DFT results

Ca$_{2}$Co$_{2}$BSi (C2/m, monoclinic) / HISS / calculated band gap 0.00 eV
MgLaAg$_{2}$Ga$_{2}$ (P$\bar{3}$m1, trigonal) / HSE06 / calculated band gap 0.00 eV
ordered Ge$_{0.25}$Si$_{0.75}$ (R3m, rhombohedral), -0.8% biaxial strain in the (0001) plane / Tersoff (force field) / energy relative to the unstrained cell 1.736 meV/atom / mean in-plane stress, positive in tension -1.701 GPa
RbY$_{2}$TlS$_{4}$ (P$\bar{6}$m2, hexagonal) / HSE06 / volume 26.8 Å³/atom
Zr$_{3}$O$_{4}$ (I4/mmm, tetragonal) / r²SCAN / volume 12.4 Å³/atom
zircon-type LuPO$_{4}$, -1.5% uniaxial strain along [001] / PET-OMat-S (machine-learned potential) / energy relative to the unstrained cell 2.504 meV/atom / uniaxial stress, positive in tension -4.732 GPa
NaRhSe$_{2}$ (R$\bar{3}$m, rhombohedral) / PBEsol+DMFT / calculated band gap 1.04 eV
Zn$_{2}$As (P4/nmm, tetragonal) / LDA / density of states within about 0.2 eV of the Fermi level 0.324 states/eV per atom